Al₆Cu₂AgCo (space group P3m1), [11̄00]–[112̄0] shear strain: +6.75% by GGA-PBEsol → electronic density of states near the Fermi level (within about 0.2 eV) 0.217 states/eV per atom, strain-induced change in total energy 12.47 meV per atom, shearing stress 4.014 GPa
In2Au2O3S3 (space group C2), +1% biaxial strain in the (100) plane by GGA-PBEsol → strain-induced change in total energy 0.681 meV per atom, average of the two in-plane principal stresses (tension taken as positive) 0.743 GPa
WZrS3Se (space group P3m1), at 4 GPa by rev-vdW-DF2 → unit cell dimension a 3.412 Å, c lattice constant 11.44 Å, crystallographic density Dx 6.481 g/cm^3, average nearest-neighbor distance 2.498 Å, shortest W–X distance (X in the first shell) 2.432 Å, longest W bond length in the first coordination shell 2.574 Å
baddeleyite-type titanium(IV) oxide (space group P2₁/c) by GGA-PBEsol → lowest zone-center optical phonon frequency (negative if imaginary) 136.2 cm^-1, ⟨ε∞⟩ 7.721, n∞ (orientational average) 2.779; vs measured: TiO2 (phase not stated): refractive index = 2.58; TiO2 (rutile, P42/mnm): electronic permittivity = 7.37 (weighted mean over directions)